Calculated properties

We ran r2SCAN on Ag₆AuZn₂ (#12) and found that its C44 is 43.6 GPa, its C55 is 34.0 GPa, its C66 is 40.2 GPa, its C15 is -27.7 GPa, its C25 is 5.0 GPa and its C35 is 16.8 GPa.

We ran r²SCAN+rVV10 on C₁₀H₁₂N₂O₄Zn (#13) and found that its C11 is 37.6 GPa, its C12 is 15.0 GPa, its C13 is 22.5 GPa, its C22 is 27.3 GPa, its C23 is 20.3 GPa and its C33 is 27.1 GPa.

We ran r2SCAN on ordered FeTe₁.₅Se₀.₅ (#6) and found that its C46 is -1.3 GPa.

When CaCuO₆Se₂ (#15) is calculated with r2SCAN, the C46 is 14.0 GPa.

We ran r²SCAN+rVV10 on BiP₄Y₆ (#63) and found that its C44 is 41.3 GPa, its C55 is 49.1 GPa and its C66 is 68.7 GPa.

We ran r²SCAN+U on MnO₄Ti (#14) and found that its C44 is 168 GPa, its C55 is 120 GPa, its C66 is 209 GPa, its C15 is 55.0 GPa, its C25 is -18.7 GPa and its C35 is 33.3 GPa.

We ran r2SCAN on In₂La₃Rh₄ (#12) (remark: elastically unstable) and found that its C46 is -4.9 GPa.

When As₂S₂Se (#14) is calculated with r²SCAN+rVV10, the C46 is -6.2 GPa.

We ran r2SCAN on Ba₈PtSr₆ (#148) and found that its C15 is 3.0 GPa.

When Mo2As3 (C2/m) is calculated with r2SCAN, the C46 is -10.2 GPa.

We ran r2SCAN on Ba2CaTeO6 (Fm-3m) and found that its C11 is 230 GPa, its C12 is 61.7 GPa and its C44 is 64.6 GPa.

We ran r²SCAN+rVV10 on LuSBr (Pmmn) and found that its C11 is 87.1 GPa, its C12 is 21.1 GPa, its C13 is 11.1 GPa, its C22 is 132 GPa, its C23 is 13.5 GPa and its C33 is 19.3 GPa.

We ran r2SCAN on B₂Mo₃ (#71) (remark: elastically unstable) and found that its C11 is 523 GPa, its C12 is 192 GPa, its C13 is 217 GPa, its C22 is 567 GPa, its C23 is 166 GPa and its C33 is 466 GPa.

When GeO₆Si₂ (#15) is calculated with r2SCAN, the C11 is 62.5 GPa, the C12 is 2.1 GPa, the C13 is 23.8 GPa, the C22 is 34.2 GPa, the C23 is 12.1 GPa and the C33 is 76.9 GPa.

When LaNiIr (Imma) is calculated with r2SCAN, the C11 is 194 GPa, the C12 is 113 GPa, the C13 is 135 GPa, the C22 is 230 GPa, the C23 is 116 GPa and the C33 is 184 GPa.

We ran r2SCAN on InPRh₂ (#59) and found that its C11 is 222 GPa, its C12 is 107 GPa, its C13 is 140 GPa, its C22 is 326 GPa, its C23 is 82.9 GPa and its C33 is 223 GPa.

When Co₃MnP₄ (#6) is calculated with r2SCAN, the C44 is 141 GPa, the C55 is 148 GPa, the C66 is 137 GPa, the C15 is -2.2 GPa, the C25 is -2.2 GPa and the C35 is 1.8 GPa.

We ran r²SCAN+rVV10 on C₁₀H₇Br₃N₂O (#2) and found that its C24 is -3.6 GPa, its C25 is -3.2 GPa, its C26 is 0.2 GPa, its C34 is 0.8 GPa, its C35 is -2.4 GPa and its C36 is -1.7 GPa.

When CoO₇P₂ (#2) is calculated with r²SCAN+U, the C45 is -21.0 GPa, the C46 is -12.1 GPa and the C56 is 18.7 GPa.

When CuO₈Tc₂ (#2) is calculated with r²SCAN+rVV10, the C45 is 2.9 GPa, the C46 is 2.3 GPa and the C56 is 7.1 GPa.

We ran r2SCAN on Eu₂FeH₆ (#225) and found that its C11 is 119 GPa, its C12 is 30.2 GPa and its C44 is 31.6 GPa.

We ran r²SCAN+rVV10 on Se₃Te₄Y₈Zn (#166) and found that its C11 is 117 GPa, its C12 is 36.5 GPa, its C13 is 50.9 GPa, its C33 is 106 GPa, its C44 is 55.3 GPa and its C14 is -22.4 GPa.

When LiNaO₄Zn₃ (#8) is calculated with r2SCAN, the C44 is 30.0 GPa, the C55 is 45.8 GPa, the C66 is 36.9 GPa, the C15 is -8.5 GPa, the C25 is -1.7 GPa and the C35 is -0.8 GPa.

When AgGa4Sn (C2/m) is calculated with r2SCAN, the C11 is 84.4 GPa, the C12 is 48.9 GPa, the C13 is 41.2 GPa, the C22 is 70.5 GPa, the C23 is 54.3 GPa and the C33 is 88.6 GPa.

We ran r2SCAN on Al₅MnPt₆ (#12) and found that its C46 is -0.6 GPa.

When C8H14CuO12 (P21) is calculated with r²SCAN+rVV10, the C11 is 110 GPa, the C12 is 17.8 GPa, the C13 is 8.9 GPa, the C22 is 49.8 GPa, the C23 is 16.6 GPa and the C33 is 27.6 GPa.

When Mo₄Sc (#87) is calculated with r2SCAN, the C16 is -6.8 GPa.

When Fe₂O₉Sr₃Te (#164) is calculated with r²SCAN+U, the C11 is 267 GPa, the C12 is 101 GPa, the C13 is 84.8 GPa, the C33 is 288 GPa, the C44 is 70.4 GPa and the C14 is 20.2 GPa.

When MnTeY₃ (#11) is calculated with r²SCAN+rVV10, the C11 is 94.8 GPa, the C12 is 37.6 GPa, the C13 is 35.3 GPa, the C22 is 95.5 GPa, the C23 is 43.0 GPa and the C33 is 93.5 GPa.

We ran r²SCAN+rVV10 on Ba7Ga4Sb9 (Pmmn) and found that its C11 is 71.7 GPa, its C12 is 30.5 GPa, its C13 is 23.7 GPa, its C22 is 47.7 GPa, its C23 is 12.2 GPa and its C33 is 71.1 GPa.

When C₆H₆N₄O₃Pb (#2) is calculated with r²SCAN+rVV10, the C45 is 2.0 GPa, the C46 is 0.0 GPa and the C56 is -1.8 GPa.

When ZnCr2F12 (P-1) is calculated with r²SCAN+U+rVV10, the C11 is 45.2 GPa, the C12 is 16.8 GPa, the C13 is 14.1 GPa, the C22 is 73.7 GPa, the C23 is 20.0 GPa and the C33 is 43.1 GPa.